| formula | case | functional | remark | average length of the bonds undergoing the stretching vibration [Å] |
|---|---|---|---|---|
| Si(100)-(2×1), with one H on each dimer atom | band of the C-H stretch of CH bonded to two C and Hf (5 modes per cell) at the reacting site after the step Si-H* + HfCp(NMe2)3 → Si-Hf(C5H5)(NMe2)2* + HNMe2, 1.2 nm² cell | GGA-PBEsol | the product may have lower forms | 1.091 |
| α-cristobalite SiO2(101) with 4.9 single silanols per nm² | band of the O-H stretch of weakly hydrogen-bonded OH bonded to Si (one mode per cell) at the reacting site after the step O-H* + Hf(OMe)4 → O-Hf(OMe)3* + MeOH, 1.6 nm² cell | rev-vdW-DF2 | the product may have lower forms | 0.977 |